Calculated properties

triclinic Ca2Al7GaO14 (#1) / r²SCAN (remark: doubtful: the cell may not be fully relaxed) / ε(0): 9.0
orthorhombic AgCu2PS4 (#31), uniaxial [010] strain of +2.4% / PBEsol (remark: doubtful) / ε(0): 11.0
rhombohedral BaCaTe2 (#160), in the BaSrTe2 lattice / r²SCAN / ε(0): 13.4
tetragonal BaPb3O4 (#107), uniaxial [100] strain of +1.5%, laterally clamped / PBEsol / ε(0): 18.2
monoclinic Mg3Zn3HfO8 (#12) / r²SCAN / ε(0): 17.6
monoclinic NaCd2GaSe3S (#8) / r²SCAN / ε(0): 8.9
Li4HgN2 (R-3m) / PBEsol / ε(0): 10.9
rhombohedral NaRhS2 (#166) / PBEsol (remark: doubtful) / ε(0): 14.9
orthorhombic Mg2SO (#65) / r2SCAN+D3(BJ)-ATM / ε(0): 6.4
trigonal barium metaphosphate (BaP2O6) (#162) / r²SCAN / ε(0): 10.0
alpha-tellurium(IV) oxide (#92), (110) biaxial strain, ε = -3% / r²SCAN / ε(0): 23.6 [experiment: unstrained TeO2 (P41212): static permittivity = 23.4 (single crystal, 298 K)]
triclinic Mg2Cd2Se2TeS (#1) / PBEsol / ε(0): 9.0